DFT results

HSE06+D3 gives C6H6IAs in P21/m a mean distance from the As site to its 2 nearest neighbours of 1.844 Å.